First-principles data

Crystal, Space group, Theory, Remark, Result
rhombohedral RbTmS2(0001) deposited on hexagonal CdS(10-10), -, r²SCAN+rVV10 with HSE06 band edges, 4f levels left out, VBM of RbTmS2 relative to CdS 2.21 eV; CBM of RbTmS2 relative to CdS 3.20 eV
R-3m KErTe2(10-14) on Aea2 Si2CN4(100), -, r²SCAN+rVV10 with HSE06 band edges, 4f levels left out, VBM of KErTe2 relative to Si2CN4 2.31 eV; CBM of KErTe2 relative to Si2CN4 -1.81 eV
tetragonal Ba2TiSi2O8(110) deposited on orthorhombic ScAlN2(100) [wurtzite (11-20)], -, r²SCAN+rVV10 with HSE06 band edges, -, VBM of Ba2TiSi2O8 relative to ScAlN2 -2.49 eV; CBM of Ba2TiSi2O8 relative to ScAlN2 -0.836 eV
Cd(0001) on top of C-terminated W2C(110), -, r²SCAN+rVV10, -, interfacial work of separation 1.65 J/m2; work of adhesion W_ad (at most 2γ_metal) 0.919 J/m2; contact angle 0 deg; metal–substrate distance 2.22 angstrom
Hf(0001) on top of polar orthorhombic hafnia-type HfO2(100), -, r²SCAN+rVV10, -, metal–substrate distance 1.41 angstrom
interface of β-AlInxGa1−xO3 (x = 0.5) with β-(InxGa1−x)2O3 (x = 0.125) (substrate: β-Ga2O3(001)), -, a dielectric-dependent hybrid + SOC, -, CBM of β-In0.25Ga1.75O3 relative to β-AlIn0.5Ga0.5O3 -0.285 eV; computed band gap E_g of β-AlIn0.5Ga0.5O3 5.14 eV; computed band gap E_g of β-In0.25Ga1.75O3 4.86 eV
TiSe2–arsenene monolayer interface, -, r²SCAN+rVV10 with HSE06 band edges, "this method failed a lab check: a barrier's change between two contacts, against spectra", n-SBH 1.67 eV; p-SBH 0.432 eV
"α-MoB(001) grown on cubic SiGe(110), coincidence cell 2", -, r²SCAN+rVV10, -, shortest interfacial contact distance 2.08 angstrom; interfacial dipole -0.0988 eV
"orthorhombic Cu3Sn(100) grown on hexagonal LaZn5(0001), coincidence cell 2", -, r²SCAN+rVV10, -, interfacial work of separation 2.54 J/m2; shortest interfacial contact distance 2.49 angstrom; CPD 0.0495 eV
ordered Ge0.125Si0.875, R3m, DFT (r2SCAN), -, ρ 2.73 g/cm3; E_hull (compound itself excluded from the hull) 5 meV per atom; cohesive energy 4.56 eV per atom
trigonal MgBe2N2(10-11) grown on cubic BaSnO3(100), -, r²SCAN+rVV10, -, interfacial work of separation 2.03 J/m2; shortest interfacial contact distance 1.64 angstrom; interfacial dipole 0.0699 eV
vertical SnSe2/MoTe2 heterostructure of monolayers, -, r²SCAN+rVV10, "unreliable, as it has next to no gap", interface binding energy 15.0 meV/Å²; d_int 3.68 angstrom; interfacial dipole 0.201 eV
trigonal CaMg2Sb2(10-11) deposited on hexagonal WSe2(0001), -, r²SCAN+rVV10 with HSE06 band edges, -, VBM of CaMg2Sb2 relative to WSe2 1.16 eV; CBM of CaMg2Sb2 relative to WSe2 0.919 eV
Pm-3m YMg(100) on Fm-3m TaN(100), -, r²SCAN+rVV10, -, interfacial work of separation 2.39 J/m2; shortest interfacial contact distance 2.23 angstrom; CPD -0.0703 eV
Fm-3m HfB12(100) on R-3m Sb2Te3(0001), -, r²SCAN+rVV10, -, shortest interfacial contact distance 2.28 angstrom; interfacial dipole -0.330 eV
film of Zr on ZnTe(001), -, DFT (r2SCAN), -, interface energy -0.407 J/m2
Sn(100) on top of baddeleyite-type HfO2(001), -, r²SCAN+rVV10, -, metal–substrate distance 2.15 angstrom
film of Fe3Ge on SiGe(110), -, r²SCAN with HSE06 band edges, -, n-SBH 0.563 eV; p-SBH 0.471 eV
hexagonal Pd2Si(11-21) grown on hexagonal V2AlC(0001), -, r²SCAN+rVV10, -, interfacial work of separation 4.45 J/m2; shortest interfacial contact distance 2.45 angstrom; CPD 0.127 eV
anti-ThCr2Si2-type Gd2BiO2(101) grown on orthorhombic TaVO5(100), -, r²SCAN+rVV10, this method failed a lab check: work of separation, interfacial work of separation 1.84 J/m2
"orthorhombic Co2Si(101) grown on orthorhombic Cu3Sn(021), coincidence cell 2", -, r²SCAN+rVV10, -, interfacial work of separation 3.14 J/m2; shortest interfacial contact distance 2.34 angstrom; CPD 0.425 eV
β-Mo2N(001) grown on tetragonal FeGa3(001), -, r²SCAN+rVV10, -, shortest interfacial contact distance 2.04 angstrom; interfacial dipole -0.271 eV
In3ZrMg2, Cmmm, DFT (r2SCAN), -, ρ 6.17 g/cm3; E_hull (compound itself excluded from the hull) 7 meV per atom; cohesive energy 3.01 eV per atom; D(E_F) 0.31 per eV per atom
hexagonal TaS2(0001) grown on hexagonal Al5C3N(0001), -, r²SCAN+rVV10, this method failed a lab check: work of separation, interfacial work of separation 1.19 J/m2
orthorhombic K2S3(110) grown on rhombohedral Sb2TeSe2(0001), -, r²SCAN+rVV10, -, interfacial work of separation 0.220 J/m2; shortest interfacial contact distance 3.45 angstrom
vertical GeBi2Te4/CdPSe3 heterostructure of monolayers, -, HSE06 with r²SCAN's spin-orbit shift, -, computed band gap E_g of CdPSe3 2.37 eV
vertical InSe/In2Se3-down heterostructure of monolayers, -, r²SCAN+rVV10, -, interface binding energy 11.5 meV/Å²; d_int 3.51 angstrom; interfacial dipole 0.00946 eV
BaTiO3/BiScO3 on BiScO3(001), -, a dielectric-dependent hybrid + SOC, -, VBM of BaTiO3 relative to BiScO3 -0.586 eV; computed band gap E_g of BaTiO3 3.14 eV; computed band gap E_g of BiScO3 3.49 eV
orthorhombic Sr2Ge(001) grown on rock-salt KH(100), -, r²SCAN+rVV10, -, interfacial work of separation 0.372 J/m2; shortest interfacial contact distance 2.61 angstrom; interfacial dipole 1.93 eV
cubic CdF2(110) grown on tetragonal CuGaSe2(110), -, r²SCAN+rVV10, -, interfacial work of separation 1.08 J/m2; shortest interfacial contact distance 1.86 angstrom; interfacial dipole -0.764 eV
cubic ZrO2(111) deposited on rhombohedral Sb2Te3(0001), -, r²SCAN+rVV10 with HSE06 band edges, -, VBM of ZrO2 relative to Sb2Te3 -2.70 eV; CBM of ZrO2 relative to Sb2Te3 2.09 eV
NbTi gate electrode on amorphous Al2O3, -, r²SCAN with HSE06 band edges, a learned potential made the glass; doubtful, p-SBH 4.51 eV